First-principles data

orthorhombic ordered Mg0.25Cd0.75S0.5Se0.5 (Fmm2) / GGA-PBEsol / electron effective mass 0.13 m_e
monoclinic K2GaScO4 (P2/m) / GGA-PBEsol / electron effective mass 0.37 m_e
Ge2STeSe2 (Cm) / rVV10 (remark: doubtful: the gap is so narrow that the bands may be inverted) / electron effective mass 0.41 m_e
triclinic Sc2SnSi3O11 (P1) / HSE06+D3(BJ) / electron effective mass 0.74 m_e
tetragonal BeInAlSe4 (I-4) / r²SCAN / electron effective mass 0.21 m_e
tetragonal Ag2TlPO4 (I-42m) / r²SCAN / electron effective mass 0.53 m_e
monoclinic ordered AlTeBr0.5I0.5 (Cm) / r²SCAN (remark: doubtful) / electron effective mass 0.36 m_e
orthorhombic TlIn4IBr4 (Imm2) / HSE (remark: doubtful) / electron effective mass 0.30 m_e
monoclinic ordered Al0.5Ga1.5S2Te (Cm) / HSE (remark: doubtful) / electron effective mass 0.41 m_e
rhombohedral ScAs3Te6 (R3m) / HSE06+D3(BJ) / electron effective mass 0.39 m_e
trigonal ZrHf2S2Se4 (P3m1) / vdW-DF / electron effective mass 0.72 m_e
monoclinic KTlS (P21/m) / GGA-PBEsol / electron effective mass 0.42 m_e